Simulation summary

Na₃GaF₆ in R3 was studied in r2SCAN, where its density equals 3.35 g/cm³, its energy above competing phases equals 12 meV/atom and its cohesive energy equals 4.15 eV/atom.
CoBe₃Al₂ in P4₃32 was studied in r2SCAN, where its density equals 3.75 g/cm³, its cohesive energy equals 4.14 eV/atom and its states at Fermi level equals 0.338 per eV per atom.
Within r2SCAN+rVV10, GaSbO₄ in I4₁md is found to have a density of 6.62 g/cm³, an energy above competing phases of -106 meV/atom and a cohesive energy of 4.74 eV/atom. When GaSbO4 (tetragonal, P42/mnm) is measured, the density is 6.57 g/cm³.
CsNO₂ in P2₁/c was studied in r2SCAN+rVV10, where its density equals 3.85 g/cm³, its energy above competing phases equals 1 meV/atom and its cohesive energy equals 3.87 eV/atom. Measurements on CsNO2 (cubic, Pm-3m) find a density of 3.5 g/cm³.
monoclinic ScOF in P2₁/c was studied in r2SCAN, where its density equals 3.87 g/cm³, its energy above competing phases equals -42 meV/atom and its cohesive energy equals 6.66 eV/atom.
Ni₂GaSb₂ in P3̄m1 was studied in r2SCAN, where its density equals 7.02 g/cm³, its cohesive energy equals 3.65 eV/atom and its states at Fermi level equals 0.41 per eV per atom.
Within r2SCAN, Ti₄W₈B₁₆H in Cm (no spin) is found to have a density of 11.33 g/cm³, a cohesive energy of 6.93 eV/atom and a states at Fermi level of 0.289 per eV per atom.
Within r2SCAN, ZrIrSn in F4̄3m is found to have a density of 10.37 g/cm³, an energy above competing phases of 14 meV/atom, a cohesive energy of 6.18 eV/atom and a states at Fermi level of 1.59 per eV per atom.
Within r2SCAN, YSnSbO₆ in P312 is found to have a density of 6.00 g/cm³, an energy above competing phases of 23 meV/atom and a cohesive energy of 5.35 eV/atom.
Cd(OH)₂ in P3̄m1 was studied in r2SCAN+rVV10, where its density equals 5.01 g/cm³, its energy above competing phases equals -21 meV/atom and its cohesive energy equals 3.53 eV/atom. In the lab, it shows a density of 4.79 g/cm³ (given as specific gravity).
Within r2SCAN, clinoenstatite (MgSiO₃) is found to have a density of 3.21 g/cm³, an energy above competing phases of -7 meV/atom and a cohesive energy of 6.05 eV/atom. When it is measured, the density is 3.2 g/cm³ (clinoenstatite).
CdHfO₃ in R3c was studied in r2SCAN, where its density equals 8.82 g/cm³, its energy above competing phases equals 19 meV/atom and its cohesive energy equals 5.96 eV/atom.
KTh₂PaAs₄ in R3̄m was studied in r2SCAN, where its density equals 7.35 g/cm³, its cohesive energy equals 5.09 eV/atom and its states at Fermi level equals 0.337 per eV per atom.
TlMgCl₃ in Cmcm (no spin) was studied in r2SCAN+rVV10, where its density equals 4.64 g/cm³ and its cohesive energy equals 3.46 eV/atom.
LuCoGe₃ in Cmmm was studied in r2SCAN, where its density equals 8.67 g/cm³, its energy above competing phases equals 19 meV/atom, its cohesive energy equals 4.57 eV/atom and its states at Fermi level equals 0.50 per eV per atom.
Within rev-vdW-DF2, Nb₂CCl₂ in R3̄m is found to have a density of 5.34 g/cm³, an energy above competing phases of -24 meV/atom and a states at Fermi level of 0.29 per eV per atom.